Compound & Space group & Case & Method & Calculated band gap [eV] \\
\hline
LiAg2SbS4 & Pmn21 & start: r²SCAN & GW (G₀W₀@r²SCAN) & 1.83 \\